Simulation summary

PET-OMAD-S (machine-learned potential) run on monoclinic Si2GeN4 [P2_1/m, monoclinic] finished: formation enthalpy = -0.90 eV atom⁻¹
PBE run on trigonal TiMoC [P3m1, trigonal], (11-20) surface plane, 6.0 Å thick film finished: electron work function = 3.52 eV
HSE06@PBE run on rhombohedral SnGeSe2 [R3m, rhombohedral], (11-20) surface plane, 8.2 Å thick film finished: ionization potential = 5.13 eV
LDA run on monoclinic AuCu2AsSeS3 [Cm, monoclinic] finished: density of states within about 0.4 eV of the Fermi energy = 0.513 states/eV per atom
PBEsol+D3(BJ) run on trigonal CaMg2Bi2 [P-3m1, trigonal], (0001) surface plane, 22.8 Å thick film finished: electron affinity = 3.10 eV
PBEsol run on monoclinic HfZr3Si4C8 [Cm, monoclinic] finished: Hf–neighbour distance averaged over the 4 closest atoms = 2.210 Å, Zr–neighbour distance averaged over the 4 closest atoms = 2.180 Å
PET-OMat-S+D3(BJ) (machine-learned potential) run on chalcopyrite-type LiPN2 finished: formation enthalpy = -1.02 eV atom⁻¹
PET-OMAD-S (machine-learned potential) run on trigonal InAl2As3 [P3m1, trigonal], (11-20) surface plane, 6.2 Å thick film finished: surface energy = 0.68 J m⁻²